Simulation summary

PBEsol run on K₃ClBr₂ (P3m1), P3m1 configuration, 31% heteroatomic pairs finished: calculated band gap = 4.3 eV
HSE06 run on HfSSe (P2/m) finished: calculated smallest direct gap = 1.505 eV
optB88-vdW run on HfSnO₄ (I4₁/a), fixed SnGeO₄ cell (remark: doubtful) finished: hole mass (harmonic mean over directions) = 2.028 m_e
PBE+D3(BJ) run on HgCdSTe (P3m1), -0.5% [0001] uniaxial strain finished: volume = 30 Å³ per atom
LDA run on WC (Fm-3m) finished: density of states at the Fermi level = 0.546 states/eV per atom, energy relative to the WC type structure = 458.2 meV/atom
PBEsol run on Al₃Ga₂N₅ (R3m) finished: lowest optical phonon at the zone centre (negative if imaginary) = 93.84 cm⁻¹
PET-OMat-S (machine-learned potential) run on ZnPb₄S₄Se (Cm) finished: bulk modulus = 26 GPa
r²SCAN run on Ti₂ZrN₂O (I4mm) finished: density of states within about 0.2 eV of the Fermi level = 0.483 states/eV per atom